{"formula": "corundum (aluminum oxide)", "case": "Ge_Al-N_O associate", "xc": "PBE0", "double donor level (+1/+2) above Ev [eV]": 1.19, "donor level (0/+1) above Ev [eV]": 2.35, "transition level (-2/0) above Ev [eV]": 6.80}
{"formula": "wurtzite ZnO", "sg": "P63mc", "case": "In on Zn's site next to N on O's site", "xc": "HSE", "donor level (0/+1) above Ev [eV]": 0.58, "donor level (0/+1) below Ec [eV]": 1.95}
{"formula": "actinium chloride (AcCl₃)", "sg": "P6₃/m", "case": "V_Cl center", "xc": "DD-RSH-CAM", "donor level (0/+1) above Ev [eV]": 5.92, "donor level (0/+1) below Ec [eV]": 2.03, "acceptor level (-1/0) above Ev [eV]": 6.83, "acceptor level (-1/0) below Ec [eV]": 1.12}
{"formula": "monoclinic PdSeO₄", "sg": "C2/c, no. 15", "case": "Nd replacing Pd", "xc": "r2SCAN with HSE06 band edges", "remark": "4f levels left out", "transition level (-1/+1) above Ev [eV]": 1.84, "transition level (-1/+1) below Ec [eV]": 1.46}
{"formula": "ThCuTlSe₃", "sg": "Cmcm", "case": "Y_Th center", "xc": "r2SCAN+rVV10 with HSE06 band edges", "acceptor level (-1/0) above Ev [eV]": 0.03, "acceptor level (-1/0) below Ec [eV]": 2.23}
{"formula": "AuAsOS", "sg": "P21", "case": "N on S's site, site 2a at 0.22 0.2 0.81", "xc": "r2SCAN with HSE06 band edges", "remark": "further charges may be stable", "acceptor level (-1/0) above Ev [eV]": 1.23, "acceptor level (-1/0) below Ec [eV]": 1.63}
{"formula": "sulvanite-type copper tantalum telluride", "case": "Taᵢ center", "xc": "r2SCAN+rVV10 with HSE06 band edges", "triple donor level (+2/+3) above Ev [eV]": 0.06, "triple donor level (+2/+3) below Ec [eV]": 1.66, "double donor level (+1/+2) above Ev [eV]": 0.49, "double donor level (+1/+2) below Ec [eV]": 1.23, "donor level (0/+1) above Ev [eV]": 1.13, "donor level (0/+1) below Ec [eV]": 0.58}
{"formula": "gallium arsenide (GaAs)", "case": "Mg_Ga-V_Ga associate", "xc": "r²SCAN", "remark": "Mg_Ga–v_Ga can rearrange into a lower defect", "triple acceptor level (-3/-2) above Ev [eV]": 0.58, "transition level (-4/-3) above Ev [eV]": 1.01}
{"formula": "ZnBa₃ON₂", "sg": "P4/mmm", "case": "Li_Zn center", "xc": "DD-RSH-CAM", "acceptor level (-1/0) above Ev [eV]": 0.83, "acceptor level (-1/0) below Ec [eV]": 0.94}
{"formula": "boron carbide (B₄C)", "sg": "Cm", "case": "S_C center, crystallographic site 2a located at 0.2, 0, 0.99", "xc": "r2SCAN with HSE06 band edges", "transition level (0/+2) above Ev [eV]": 1.89, "transition level (0/+2) below Ec [eV]": 1.91, "acceptor level (-1/0) above Ev [eV]": 3.06, "acceptor level (-1/0) below Ec [eV]": 0.74, "double acceptor level (-2/-1) above Ev [eV]": 3.35, "double acceptor level (-2/-1) below Ec [eV]": 0.45}
{"formula": "rock-salt lead telluride", "case": "V_Pb center", "xc": "r2SCAN+rVV10 with HSE06 band edges", "remark": "further charges may be stable", "transition level (-2/+2) above Ev [eV]": 0.08, "transition level (-2/+2) below Ec [eV]": 1.07}
{"formula": "silicon (Si)", "case": "Al_Si-Au_Si associate", "xc": "HSE", "donor level (0/+1) above Ev [eV]": 0.16, "donor level (0/+1) below Ec [eV]": 0.99, "acceptor level (-1/0) above Ev [eV]": 0.59, "acceptor level (-1/0) below Ec [eV]": 0.55, "double acceptor level (-2/-1) above Ev [eV]": 0.99, "double acceptor level (-2/-1) below Ec [eV]": 0.16}
{"formula": "BeZn₃Se₄", "sg": "I4̄2m", "case": "Seᵢ center", "xc": "r2SCAN with HSE06 band edges", "double donor level (+1/+2) above Ev [eV]": 0.14, "double donor level (+1/+2) below Ec [eV]": 2.84, "donor level (0/+1) above Ev [eV]": 0.46, "donor level (0/+1) below Ec [eV]": 2.52, "transition level (-2/0) above Ev [eV]": 2.94, "transition level (-2/0) below Ec [eV]": 0.04}
{"formula": "monoclinic hafnia", "case": "Sn_Hf-Sn_Hf associate", "xc": "PBE0", "remark": "some electrons of Sn_Hf–Sn_Hf(-4) may be the host's own; the host may rearrange around Sn_Hf–Sn_Hf(-4)", "transition level (-4/-2) above Ev [eV]": 5.30}
{"formula": "W₂CuYO₈", "sg": "P1̄", "case": "Zr_Y center", "xc": "r2SCAN with HSE06 band edges", "remark": "further charges may be stable", "donor level (0/+1) above Ev [eV]": 1.68, "donor level (0/+1) below Ec [eV]": 0.68}
{"formula": "hexagonal lanthana", "sg": "P3̄m1", "case": "V_O-Hᵢ associate", "xc": "HSE", "remark": "the atom fills the vacancy", "transition level (+1/+3) above Ev [eV]": 2.33, "transition level (+1/+3) below Ec [eV]": 2.97, "transition level (-2/+1) above Ev [eV]": 4.82, "transition level (-2/+1) below Ec [eV]": 0.49}
{"formula": "defect chalcopyrite zinc thiogallate", "sg": "I4̄", "case": "Ga_Zn center", "xc": "DD-RSH-CAM", "transition level (-1/+1) above Ev [eV]": 3.66, "transition level (-1/+1) below Ec [eV]": 0.49}
{"formula": "HgMg₂S₃", "sg": "Fdd2", "case": "Fe_Mg center, crystallographic site 8a located at 0, 0, 0", "xc": "r2SCAN with HSE06 band edges", "donor level (0/+1) above Ev [eV]": 1.54, "donor level (0/+1) below Ec [eV]": 1.20}
{"formula": "lithium niobate-type magnesium titanate", "case": "Al_Ti center", "xc": "HSE", "remark": "further charges may be stable", "acceptor level (-1/0) above Ev [eV]": 0.98, "acceptor level (-1/0) below Ec [eV]": 4.13}
{"formula": "phenacite-type germanium nitride", "case": "C_N center, Wyckoff position 6h (0.33, 0.3, 0.25)", "xc": "HSE", "acceptor level (-1/0) above Ev [eV]": 1.83, "acceptor level (-1/0) below Ec [eV]": 1.87}
{"formula": "InS", "sg": "R3m", "case": "S vacancy, site 3a at 0 0 0.5", "xc": "r2SCAN+rVV10 with HSE06 band edges", "acceptor level (-1/0) above Ev [eV]": 1.48, "acceptor level (-1/0) below Ec [eV]": 0.18}
{"formula": "ZnBeSe2", "sg": "I-42d", "case": "Se on Zn's site", "xc": "HSE", "double acceptor level (-2/-1) above Ev [eV]": 2.43, "double acceptor level (-2/-1) below Ec [eV]": 1.18}
{"formula": "half-Heusler PtTbSb", "case": "Se_Sb center", "xc": "HSE", "remark": "further charges may be stable; 4f levels left out", "donor level (0/+1) above Ev [eV]": 0.81, "donor level (0/+1) below Ec [eV]": 0.00}
{"formula": "beta-silicon nitride", "sg": "P6₃/m", "case": "Si_N-Oᵢ associate", "xc": "r²SCAN", "remark": "Si_N–O_i can rearrange into a lower defect", "transition level (-3/-1) above Ev [eV]": 4.21}
{"formula": "DyBa₂SbO₆", "sg": "Fm3̄m", "case": "K_Ba center", "xc": "r2SCAN with HSE06 band edges", "remark": "further charges may be stable; 4f levels left out", "acceptor level (-1/0) above Ev [eV]": 0.59, "acceptor level (-1/0) below Ec [eV]": 5.04}
{"formula": "m-zirconium dioxide", "case": "Fᵢ-Fᵢ associate", "xc": "r²SCAN", "remark": "the host may rearrange around F_i–F_i(0)", "transition level (-2/0) above Ev [eV]": 1.42}
{"formula": "hexagonal InGaO3", "sg": "P63/mmc", "case": "Ga vacancy", "xc": "HSE", "remark": "further charges may be stable", "triple acceptor level (-3/-2) above Ev [eV]": 1.99, "triple acceptor level (-3/-2) below Ec [eV]": 1.29}
{"formula": "Cu₂BaGeSe₄", "sg": "P3₁21", "case": "K_Ba center", "xc": "r2SCAN+rVV10 with HSE06 band edges", "acceptor level (-1/0) above Ev [eV]": 0.06, "acceptor level (-1/0) below Ec [eV]": 1.61}
{"formula": "α-quartz silica", "case": "C_O-S_O associate", "xc": "HSE", "remark": "the host may rearrange around C_O–S_O(+2)", "double donor level (+1/+2) above Ev [eV]": 1.77, "double donor level (+1/+2) below Ec [eV]": 6.01}
{"formula": "HfMg₂O₄", "sg": "C2/m", "case": "Mgᵢ center", "xc": "r2SCAN with HSE06 band edges", "double donor level (+1/+2) above Ev [eV]": 4.58, "double donor level (+1/+2) below Ec [eV]": 0.90}
{"formula": "AlInCu₂S₄", "sg": "I4̄", "case": "V_Cu center, direct coordinates 0 0.5 0.25, Wyckoff symbol 2c", "xc": "HSE", "acceptor level (-1/0) above Ev [eV]": 0.14, "acceptor level (-1/0) below Ec [eV]": 1.92}
{"formula": "zirconium titanate (ZrTiO₄)", "sg": "P2/c", "case": "Al_Zr center", "xc": "HSE", "donor level (0/+1) above Ev [eV]": 0.65, "donor level (0/+1) below Ec [eV]": 4.10, "acceptor level (-1/0) above Ev [eV]": 0.82, "acceptor level (-1/0) below Ec [eV]": 3.92}